{"formula": "magnesium tantalum platinum silicide Mg2TaPt4Si3", "sg": "No. 115", "xc": "PET-OMat-S (machine-learned potential)", "lowest zone-centre optic mode frequency (negative when imaginary) [cm-1]": 42.32}
{"formula": "In-Sn compound InSn3", "sg": "No. 122", "xc": "PBEsol", "lowest zone-centre optic mode frequency (negative when imaginary) [cm-1]": 19.82}
{"formula": "Li-Nb-Ir-Al compound LiNbIrAl", "sg": "No. 216", "xc": "WC", "lowest zone-centre optic mode frequency (negative when imaginary) [cm-1]": 195.4}
{"formula": "In8Al2N8BiSb", "sg": "No. 6", "xc": "PET-MAD-S 1.6 (machine-learned potential)", "lowest zone-centre optic mode frequency (negative when imaginary) [cm-1]": 31.89}
{"formula": "potassium copper bromide K2Cu3Br5", "sg": "No. 12", "xc": "SevenNet-l3i5+D3(BJ) (machine-learned potential)", "lowest zone-centre optic mode frequency (negative when imaginary) [cm-1]": -46.30}
{"formula": "Nb-Au compound NbAu7", "sg": "No. 225", "xc": "PBEsol", "lowest zone-centre optic mode frequency (negative when imaginary) [cm-1]": 50.47}
{"formula": "lanthanum cobalt germanide LaCoGe", "sg": "No. 109", "xc": "PBEsol", "lowest zone-centre optic mode frequency (negative when imaginary) [cm-1]": 38.21}
{"formula": "Ni-Au-In compound Ni3AuIn2", "sg": "No. 191", "xc": "PET-OMat-S (machine-learned potential)", "lowest zone-centre optic mode frequency (negative when imaginary) [cm-1]": 32.95}
{"formula": "PdAu6Sn", "sg": "I4/mmm", "xc": "PET-OMat-S (machine-learned potential)", "lowest zone-centre optic mode frequency (negative when imaginary) [cm-1]": 37.33}
{"formula": "Ba2Si3O8", "sg": "No. 4", "case": "+1.5% biaxial (001) strain at constant perpendicular cell length", "xc": "r2SCAN", "lowest zone-centre optic mode frequency (negative when imaginary) [cm-1]": 43.15, "mean electronic dielectric constant ε∞": 2.649, "zero-frequency electronic refractive index (directional average)": 1.628, "measured": "unstrained Ba2Si3O8 (orthorhombic): refractive index = 1.62 (single crystal, at 589 nm, least principal value)"}
{"formula": "zirconium nickel silicide ZrNi2Si", "sg": "No. 194", "xc": "SevenNet-l3i5 (machine-learned potential)", "lowest zone-centre optic mode frequency (negative when imaginary) [cm-1]": 102.4}
{"formula": "Ti-Ir compound TiIr2", "sg": "No. 65", "xc": "PBEsol", "lowest zone-centre optic mode frequency (negative when imaginary) [cm-1]": 93.07}